Simulation summary

We ran HSE06 on Nb at an interstitial site (Nb(i)) in diamond cubic silicon (Fd-3m) (most stable configuration of each charge state) and found that its (0/-1) charge transition level above the VBM at -1.5% hydrostatic volume change is 0.920 eV, its (0/-1) charge transition level above the VBM at +1.5% hydrostatic volume change is 0.968 eV, its E_v-referenced 0/-1 charge-state transition energy at -2% biaxial strain in the (001) plane, most favourable orientation is 0.826 eV, its (0/-1) charge transition level above the VBM at -1% strain under uniaxial stress along [110], most favorable defect orientation is 0.864 eV and its (0/-1) charge transition level above the VBM at +1% strain under uniaxial stress along [110], most favorable defect orientation is 0.919 eV.
When SiHF3 adsorbed on Si-terminated IrSi(011) (axes b < a < c) is calculated with detailed balance with unit sticking on r²SCAN+rVV10//rev-vdW-DF2 (remark: the same calculation in rev-vdW-DF2 missed its lab check on binding energies), the log10 of the desorption rate constant in s⁻¹ at 200 °C is 12.2, the log10 of the desorption rate constant in s⁻¹ at 300 °C is 12.5 and the log10 of the desorption rate constant in s⁻¹ at 400 °C is 12.8.